Calculated properties

Q: What does r2SCAN+rVV10 give for body-centered cubic V(100) with a tetragonal TiAl3(001) overlayer?
A: The work of separation is 3.67 J/m², the shortest distance across is 2.48 Å and the contact potential is 0.59 eV.

Task: estimate the r2SCAN+rVV10 result for C-type Dy2O3(110) with a sillenite-type Bi12GeO20(110) overlayer.
Answer: work of separation 1.27 J/m², shortest distance across 2.18 Å and interface dipole 0.94 eV

Task: estimate the r2SCAN+rVV10 result for orthorhombic Cr3C2(001) with a hexagonal Ta5N6(10-12) overlayer.
Answer: work of separation 3.45 J/m², shortest distance across 1.92 Å and contact potential -1.35 eV

Q: What does r2SCAN+rVV10 give for P63/mmc V2AlC(0001) on P63/mmc MoSe2(0001) (remark: this method failed a lab check: work of separation)?
A: The work of separation is 1.79 J/m².